Calculated properties

Within r²SCAN, Zr5Ir2Bi2 (Cmce) is found to have a field gradient Vzz (Ir) of -14.3 ×10²¹ V/m², a field gradient's asymmetry (Ir) of 0.70, a quadrupole coupling size (Ir) of 282 MHz and a highest NQR line (Ir) of 152 MHz.

Within r²SCAN, LaIrSn₅ (P4/mmm) is found to have a field gradient Vzz (Ir) of 3.70 ×10²¹ V/m² and a field gradient's asymmetry (Ir) of 0.00.

La₂PtAuGe₄ (Amm2) was studied in r²SCAN, where its field gradient Vzz (Pt) equals -3.40 ×10²¹ V/m², its field gradient's asymmetry (Pt) equals 0.01, its field gradient Vzz (Au) equals -6.98 ×10²¹ V/m², its field gradient's asymmetry (Au) equals 0.38, its quadrupole coupling size (Au) equals 92.3 MHz and its highest NQR line (Au) equals 47.2 MHz.

Within r²SCAN, Ba₂MgIr₂Ga (Ibam) is found to have a field gradient Vzz (Ir) of -6.29 ×10²¹ V/m², a field gradient's asymmetry (Ir) of 0.87, a quadrupole coupling size (Ir) of 124 MHz and a highest NQR line (Ir) of 69.5 MHz.

Ir₂InSi₂ (I4/mmm) was studied in r²SCAN, where its field gradient Vzz (Ir) equals -24.7 ×10²¹ V/m², its field gradient's asymmetry (Ir) equals 0.00, its quadrupole coupling size (Ir) equals 487 MHz and its highest NQR line (Ir) equals 243 MHz.

Within r2SCAN+rVV10, HgC₂NH₂I₂ (P1̄) is found to have a field gradient Vzz (Hg) of -42.7 ×10²¹ V/m², a field gradient's asymmetry (Hg) of 0.68, a quadrupole coupling size (Hg) of 399 MHz and a highest NQR line (Hg) of 215 MHz.

Rb₂K₂HgP₂ (R3̄m) was studied in r2SCAN+rVV10, where its field gradient Vzz (Hg) equals -76.2 ×10²¹ V/m², its field gradient's asymmetry (Hg) equals 0.00, its quadrupole coupling size (Hg) equals 713 MHz and its highest NQR line (Hg) equals 357 MHz.

La₅RhAu₂N (Cmc2₁) was studied in r²SCAN, where its field gradient Vzz (Rh) equals 3.36 ×10²¹ V/m².

Within r²SCAN, Pd₃PtZn₄ (Pmmm) is found to have a field gradient Vzz (Pt) of -9.35 ×10²¹ V/m² and a field gradient's asymmetry (Pt) of 0.26.

La₆IrPt₃ (P2₁/c) was studied in r²SCAN, where its field gradient Vzz (Ir) equals 15.2 ×10²¹ V/m², its field gradient's asymmetry (Ir) equals 0.15, its quadrupole coupling size (Ir) equals 301 MHz and its highest NQR line (Ir) equals 151 MHz.

Within r²SCAN, Ir2Al9 (P21/c) is found to have a field gradient Vzz (Ir) of 5.61 ×10²¹ V/m², a field gradient's asymmetry (Ir) of 0.71, a quadrupole coupling size (Ir) of 111 MHz and a highest NQR line (Ir) of 59.8 MHz.

Nb₄Au (Fmmm) was studied in r²SCAN, where its field gradient Vzz (Au) equals -16.3 ×10²¹ V/m², its field gradient's asymmetry (Au) equals 0.84, its quadrupole coupling size (Au) equals 215 MHz and its highest NQR line (Au) equals 120 MHz.

Zr₂IrZn₁₆ (R3m) was studied in r²SCAN, where its field gradient Vzz (Ir) equals -4.97 ×10²¹ V/m², its field gradient's asymmetry (Ir) equals 0.00, its quadrupole coupling size (Ir) equals 98.0 MHz and its highest NQR line (Ir) equals 49.0 MHz.

Cr₂Rh₃Pt₄ (C2/m) was studied in r²SCAN, where its field gradient Vzz (Cr) equals -0.16 ×10²¹ V/m², its field gradient's asymmetry (Cr) equals 0.77 and its quadrupole coupling size (Cr) equals 0.575 MHz.

Within r²SCAN, Mg₂IrGe₂ (C2/m) is found to have a field gradient Vzz (Ir) of -15.3 ×10²¹ V/m², a field gradient's asymmetry (Ir) of 0.50, a quadrupole coupling size (Ir) of 301 MHz and a highest NQR line (Ir) of 157 MHz.

SrMgAuZn₂ (Imm2) was studied in r²SCAN, where its field gradient Vzz (Au) equals -15.7 ×10²¹ V/m², its field gradient's asymmetry (Au) equals 0.72, its quadrupole coupling size (Au) equals 208 MHz and its highest NQR line (Au) equals 113 MHz.

Within r²SCAN, SrTaNbIr₂ (I4̄m2) is found to have a field gradient Vzz (Ir) of -27.7 ×10²¹ V/m², a field gradient's asymmetry (Ir) of 0.04, a quadrupole coupling size (Ir) of 547 MHz and a highest NQR line (Ir) of 274 MHz.

Within r²SCAN, YHf2Pt2 (I4/mmm) is found to have a field gradient Vzz (Pt) of -10.5 ×10²¹ V/m² and a field gradient's asymmetry (Pt) of 0.00.

BaIrSn (P2₁/c) was studied in r²SCAN, where its field gradient Vzz (Ir) equals 30.0 ×10²¹ V/m² and its field gradient's asymmetry (Ir) equals 0.47.

Within r²SCAN, Y₅Al₂Sb (I4/mcm) is found to have a field gradient Vzz (Al) of -1.35 ×10²¹ V/m², a field gradient's asymmetry (Al) of 0.85, a quadrupole coupling size (Al) of 4.80 MHz and a highest NQR line (Al) of 1.30 MHz.

Within r2SCAN+rVV10, BaIrB (P4/nmm) is found to have a field gradient Vzz (Ba) of -15.6 ×10²¹ V/m², a quadrupole coupling size (Ba) of 89.1 MHz, a highest NQR line (Ba) of 44.5 MHz, a field gradient Vzz (Ir) of 34.6 ×10²¹ V/m² and a field gradient's asymmetry (Ir) of 0.00.

FePd₂Au₂ (I4/mmm) was studied in r²SCAN, where its field gradient Vzz (Au) equals 0.95 ×10²¹ V/m², its field gradient's asymmetry (Au) equals 0.00, its quadrupole coupling size (Au) equals 12.6 MHz and its highest NQR line (Au) equals 6.28 MHz.

Within r²SCAN, BaPt₄Zn₉ (I4/mcm) is found to have a field gradient Vzz (Pt) of -8.49 ×10²¹ V/m² and a field gradient's asymmetry (Pt) of 0.77.

Y₅IrPd₄ (P4/mmm) was studied in r²SCAN, where its field gradient Vzz (Ir) equals 1.36 ×10²¹ V/m², its field gradient's asymmetry (Ir) equals 0.00, its quadrupole coupling size (Ir) equals 26.8 MHz and its highest NQR line (Ir) equals 13.4 MHz.